formula; symmetry; theory; refractive index (RI); optical birefringence
CaNbVO6; P1; PBEsol, of the electrons alone; 2.177; 0.319